Simulation summary

Calculations on RuCuCo2Al4 in I4/mmm with PET-OMat-S (machine-learned potential) yield a bulk modulus B0 of 165 GPa. With PET-OMAD-S (machine-learned potential), we obtain for Al4Mo3 in I4/mmm, #139 a bulk modulus B0 of 157 GPa. With PET-OMat-S+D3(BJ) (machine-learned potential), we obtain for Mg2SbAs3 in Cmc2_1, #36 a bulk modulus B0 of 48 GPa. Calculations on Cu6InSn in P-6m2 with SevenNet-l3i5 (machine-learned potential) yield a bulk modulus B0 of 110 GPa. With DFT-PBEsol, we obtain for Ba5Sb2OTe in P4/mmm, #123 a bulk modulus B0 of 36 GPa. Calculations on ZrCdO3 in Pnma, #62 with SOGGA yield a bulk modulus B0 of 181 GPa. With DFT-PBEsol, we obtain for BiLaMg2O6 in R3, #146 a bulk modulus B0 of 109 GPa. With DFT-r2SCAN, we obtain for NiIr7 in Fm-3m, #225 a bulk modulus B0 of 353 GPa. With DFT-PBEsol, we obtain for YBaSe2H in P4/mmm, #123 a bulk modulus B0 of 52 GPa. With PET-OMat-S (machine-learned potential), we obtain for CoRuTiHf in P4mm, #99 a bulk modulus B0 of 167 GPa. Calculations on Al5NiTaTi in P2, #3 with EAM (force field) (remark: doubtful: it relaxed to a cell whose proportions differ from the given one's by over 8%) yield a bulk modulus B0 of 95 GPa. With MACE-MPA-0 (machine-learned potential), we obtain for DyOF in R-3m a bulk modulus B0 of 147 GPa.